Computed values

Crystal; Space group; Case; Functional; Calculated largest gap near EF [eV]; Calculated gap between the highest occupied and lowest unoccupied levels [eV]
monoclinic Sr2CaPbTe4; P2/m, monoclinic; neutral O in an interstitial position (O_i), periodic cell with 32 atoms; PBEsol; 1.424; 1.424